Computed values

Crystal; Space group; System; Theory; Highest power factor over relaxation time (300 K) [×10¹⁰ W/(m K² s)]; Highest power factor over relaxation time (600 K) [×10¹⁰ W/(m K² s)]; Highest power factor over relaxation time (900 K) [×10¹⁰ W/(m K² s)]
Y3NTe3; P21/c; p-type carriers; r2SCAN + SOC; 2.7; 7.1; 12